Simulation summary

* gaseous AgS, name: silver monosulfide: binary-encounter-Bethe (BEB) theory on Hartree-Fock orbitals with an ωB97M-V threshold (remark: not checked against measurements; Hartree-Fock's electronic state may differ from DFT's) total ionisation cross section σ_ion for 70 eV electrons 9.20 Å², total ionisation cross section σ_ion for 100 eV electrons 8.81 Å², total ionisation cross section σ_ion for 200 eV electrons 7.00 Å², total ionisation cross section σ_ion for 500 eV electrons 4.19 Å², total ionisation cross section σ_ion for 1000 eV electrons 2.57 Å²
* gaseous BMe2(OtBu), name: (tert-butoxy)dimethylborane: binary-encounter-Bethe (BEB) theory on Hartree-Fock orbitals with an ωB97M-V threshold (remark: not checked against measurements) total ionisation cross section σ_ion for 70 eV electrons 19.1 Å², total ionisation cross section σ_ion for 100 eV electrons 18.8 Å², total ionisation cross section σ_ion for 200 eV electrons 15.1 Å², total ionisation cross section σ_ion for 500 eV electrons 8.93 Å², total ionisation cross section σ_ion for 1000 eV electrons 5.43 Å²
* gaseous Rh(hfac)(CO)2, name: dicarbonyl(hexafluoroacetylacetonato)rhodium: binary-encounter-Bethe (BEB) theory on Hartree-Fock orbitals with an ωB97M-V threshold (remark: not checked against measurements; Hartree-Fock's electronic state may differ from DFT's) total ionisation cross section σ_ion for 70 eV electrons 22.8 Å², total ionisation cross section σ_ion for 100 eV electrons 24.3 Å², total ionisation cross section σ_ion for 200 eV electrons 21.9 Å², total ionisation cross section σ_ion for 500 eV electrons 14.2 Å², total ionisation cross section σ_ion for 1000 eV electrons 9.01 Å²
* gaseous SnMeCl2, name: dichloro(methyl)tin: binary-encounter-Bethe (BEB) theory on Hartree-Fock orbitals with an ωB97M-V threshold (remark: not checked against measurements) total ionisation cross section σ_ion for 70 eV electrons 12.8 Å², total ionisation cross section σ_ion for 100 eV electrons 12.2 Å², total ionisation cross section σ_ion for 200 eV electrons 9.28 Å², total ionisation cross section σ_ion for 500 eV electrons 5.26 Å², total ionisation cross section σ_ion for 1000 eV electrons 3.14 Å²
* gaseous SnMe3(OiPr), name: isopropoxotrimethyltin: binary-encounter-Bethe (BEB) theory on Hartree-Fock orbitals with an ωB97M-V threshold (remark: not checked against measurements) total ionisation cross section σ_ion for 70 eV electrons 21.9 Å², total ionisation cross section σ_ion for 100 eV electrons 21.4 Å², total ionisation cross section σ_ion for 200 eV electrons 16.9 Å², total ionisation cross section σ_ion for 500 eV electrons 9.87 Å², total ionisation cross section σ_ion for 1000 eV electrons 5.97 Å²
* gaseous Zn(OH)(acac), name: (acetylacetonato)(hydroxo)zinc: binary-encounter-Bethe (BEB) theory on Hartree-Fock orbitals with an ωB97M-V threshold (remark: not checked against measurements) total ionisation cross section σ_ion for 70 eV electrons 16.7 Å², total ionisation cross section σ_ion for 100 eV electrons 17.1 Å², total ionisation cross section σ_ion for 200 eV electrons 14.7 Å², total ionisation cross section σ_ion for 500 eV electrons 9.30 Å², total ionisation cross section σ_ion for 1000 eV electrons 5.86 Å²
* gaseous SiBr(OMe), name: bromo(methoxo)silicon: binary-encounter-Bethe (BEB) theory on Hartree-Fock orbitals with an ωB97M-V threshold (remark: not checked against measurements) total ionisation cross section σ_ion for 70 eV electrons 11.2 Å², total ionisation cross section σ_ion for 100 eV electrons 10.7 Å², total ionisation cross section σ_ion for 200 eV electrons 8.28 Å², total ionisation cross section σ_ion for 500 eV electrons 4.78 Å², total ionisation cross section σ_ion for 1000 eV electrons 2.88 Å²
* gaseous InMe2Ph, name: dimethyl(phenyl)indium: binary-encounter-Bethe (BEB) theory on Hartree-Fock orbitals with an ωB97M-V threshold (remark: not checked against measurements) total ionisation cross section σ_ion for 70 eV electrons 22.7 Å², total ionisation cross section σ_ion for 100 eV electrons 22.1 Å², total ionisation cross section σ_ion for 200 eV electrons 17.6 Å², total ionisation cross section σ_ion for 500 eV electrons 10.4 Å², total ionisation cross section σ_ion for 1000 eV electrons 6.37 Å²